Computed values

Q: What does DFT-r2SCAN give for FrTlInCl3 (space group Cmmm) (remark: doubtful: the cell and its end members may not have kept one structure)?
A: The energy of mixing from FrTl2Cl3 and FrIn2Cl3 in the I4/mmm structure is 0.311 meV/atom.